Simulation summary

Calculations on Gd2Co7-type La₂Ni₇ with r2SCAN (remark: not an altermagnet) yield a spin polarisation of a current along its best direction of 0.00 %, a largest altermagnetic splitting of 0.00 eV and a mean altermagnetic splitting of 0.000 eV.
Calculations on YCo3 in Cmcm with r2SCAN (remark: not an altermagnet) yield a spin polarisation of a current along its best direction of 0.00 %, a largest altermagnetic splitting of 0.00 eV and a mean altermagnetic splitting of 0.000 eV.
Calculations on triclinic Mn₁₃Fe₂ in P1̄ with r2SCAN (remark: not an altermagnet) yield a spin polarisation of a current along its best direction of 0.00 %, a largest altermagnetic splitting of 0.00 eV and a mean altermagnetic splitting of 0.000 eV.
Calculations on triclinic NbV₂O₆ in P1 with r2SCAN (remark: not an altermagnet) yield a spin polarisation of a current along its best direction of 0.00 %, a largest altermagnetic splitting of 0.00 eV and a mean altermagnetic splitting of 0.000 eV.
Calculations on Ca4Co2NiC5 in C2/m with r2SCAN (remark: not an altermagnet) yield a spin polarisation of a current along its best direction of 0.00 %, a largest altermagnetic splitting of 0.00 eV and a mean altermagnetic splitting of 0.000 eV.
Calculations on D03 triiron aluminide with r2SCAN (remark: not an altermagnet) yield a spin polarisation of a current along its best direction of 0.00 %, a largest altermagnetic splitting of 0.00 eV and a mean altermagnetic splitting of 0.000 eV.
With r2SCAN, we obtain for tetragonal gadolinium oxytelluride in I4/mmm (remark: not an altermagnet) a spin polarisation of a current along its best direction of 0.00 %, a largest altermagnetic splitting of 0.00 eV and a mean altermagnetic splitting of 0.000 eV.
Calculations on tetragonal Mn₂Fe in I4/mmm with r2SCAN (remark: not an altermagnet) yield a spin polarisation of a current along its best direction of 0.00 %, a largest altermagnetic splitting of 0.00 eV and a mean altermagnetic splitting of 0.000 eV.
Calculations on cubic Co₃InN in Pm3̄m with r2SCAN (remark: not an altermagnet) yield a spin polarisation of a current along its best direction of 0.00 %, a largest altermagnetic splitting of 0.00 eV and a mean altermagnetic splitting of 0.000 eV.
With r²SCAN+U, we obtain for orthorhombic Cs₂VF₆ in Cmcm (remark: not an altermagnet) a spin polarisation of a current along its best direction of 0.00 %, a largest altermagnetic splitting of 0.00 eV and a mean altermagnetic splitting of 0.000 eV.
With r2SCAN, we obtain for cubic zinc chromite in Fd3̄m (remark: not an altermagnet) a spin polarisation of a current along its best direction of 0.00 %, a largest altermagnetic splitting of 0.00 eV and a mean altermagnetic splitting of 0.000 eV.
Calculations on eta-W₃Co₃N with r2SCAN (remark: not an altermagnet) yield a spin polarisation of a current along its best direction of 0.00 %, a largest altermagnetic splitting of 0.00 eV and a mean altermagnetic splitting of 0.000 eV.
With r2SCAN, we obtain for MnCo5Ga2 in I4/mmm (remark: not an altermagnet) a spin polarisation of a current along its best direction of 0.00 %, a largest altermagnetic splitting of 0.00 eV and a mean altermagnetic splitting of 0.000 eV.
Calculations on Heusler Co₂TiAl in Fm3̄m with r2SCAN (remark: not an altermagnet) yield a spin polarisation of a current along its best direction of 0.00 %, a largest altermagnetic splitting of 0.00 eV and a mean altermagnetic splitting of 0.000 eV.
With r2SCAN, we obtain for tetragonal CaCo₂As₂ in I4/mmm (remark: not an altermagnet) a spin polarisation of a current along its best direction of 0.00 %, a largest altermagnetic splitting of 0.00 eV and a mean altermagnetic splitting of 0.000 eV.
With r²SCAN+U, we obtain for hexagonal cobalt(II) oxide (remark: not an altermagnet) a spin polarisation of a current along its best direction of 0.00 %, a largest altermagnetic splitting of 0.00 eV and a mean altermagnetic splitting of 0.000 eV.